{"formula": "tetragonal SrHfO3", "sg": "I4/mcm", "case": "Ta substituting for Hf, 12.5% Ta", "xc": "r²SCANh", "computed largest gap near EF [eV]": 4.845, "computed energy gap between occupied and unoccupied states [eV]": 0.000, "measured": "undoped SrHfO3 (cubic perovskite, Pm-3m): band gap 6.1 eV"}
{"formula": "MnCo2", "sg": "#227", "xc": "HSE12", "remark": "doubtful: the cell isn't fully relaxed", "density of electronic states g(E) within roughly 0.4 eV on either side of the Fermi level [states/eV per atom]": 0.344, "spin polarisation near the Fermi level [%]": -44.50, "maximum local spin moment [μB]": 4.189}